Computed values

Sr2GeO2Se2 [C2/m, No. 12] by PBEsol → formation energy -1.88 eV/atom
AgHBr2 [I4/mcm, No. 140] by SG4 → hole mass (harmonic mean over directions) 1.290 m_e
InGa2Se4 [P-42m, No. 111], +1.2% equibiaxial strain in (100) by r2SCAN → density of states within about 0.2 eV of the Fermi level 0.321 states/eV per atom
C9H5F3MoO3 [P1, No. 1], under 8 GPa pressure by r2SCAN+D3(BJ) (remark: doubtful) → electron effective mass 5.69 m_e
CaTaO3 [I4/mcm, No. 140], fixed SrTaO3 cell by MS0 → calculated band gap 0.00 eV
SrMnZn3 [Pm-3m] by PBEsol (remark: not the ground state) → magnetic moment 0.00 μB/atom
Cd2Zn3Se3Te2 [Cm, No. 8] by PBEsol → electron effective mass 0.07 m_e
CaAuGe2 [Cmcm] by PET-MAD-S 1.6 (machine-learned potential) → volume 21.5 Å³/atom
Y2ScAlO6 [R-3, No. 148], +1.6% [0001] uniaxial strain by SevenNet-l3i5 (machine-learned potential) → energy relative to the unstrained cell 1.937 meV/atom, uniaxial stress, positive in tension 3.296 GPa
NaFeO3 [R-3, No. 148] by PBEsol → formation energy -1.40 eV/atom
β-cristobalite SiO2 [I-42d, No. 122], +1.2% equibiaxial strain in (100) by SCAN+rVV10 → electron effective mass 0.55 m_e [expt.: SiO2 (amorphous): electron mass = 0.5 m_e (film, tunnelling effective mass, thermally grown thin oxide, Fowler-Nordheim tunnelling)]
AuCuFe2O4 [P-6m2, No. 187], +2.4% equibiaxial strain in (0001) by r2SCAN → largest spin moment on one atom 4.114 μB, mean in-plane stress, positive in tension 5.311 GPa
Ca2GaNbO6 [I4/m, No. 87] by HSE06+BSE → binding energy of the lowest direct exciton 0.931 eV, energy of the lowest bright exciton 4.733 eV, refractive index at 589 nm with excitons 2.204
ZrNbGaC [P3m1, No. 156], P3m1 ordered phase, 33% dissimilar pairs by SG4 (remark: doubtful: it includes the strain energy of another functional's geometry) → energy relative to the P-6m2 order with 33% unlike pairs -1.796 meV/atom
Cs2NaCrF6 [Fm-3m, No. 225] by HSE06 → bulk modulus 38 GPa
BaAg2GeS4 [I222, No. 23] by PET-OMAD-S (machine-learned potential) → formation energy -0.80 eV/atom